DFT results

Calculations on Al2CuAgO4 in P-6m2 ((0001) in-plane biaxial strain of -0.5%) with r2SCAN meta-GGA yield an energy relative to the unstrained cell of 0.749 meV/atom and a mean in-plane stress, positive in tension of -1.973 GPa. Calculations on Ga2SrP2 in P6_3/mmc with GW (G0W0@r2SCAN) yield a theoretical band gap of 0.8 eV. Calculations on B2CSe in I-42d (in the B2CS lattice) with DD-r2SCANH yield a theoretical band gap of 1.7 eV. Calculations on SnCuCa2N in P4/mmm with MACE-MPA-0 (machine-learned potential) yield an elastic constant C44 of 34.59 GPa, a Poisson's ratio (Hill average) of 0.260, a longitudinal speed of sound in a polycrystal of 4.433 km/s, a transverse speed of sound in a polycrystal of 2.525 km/s and an elastic Debye temperature of 305.0 K.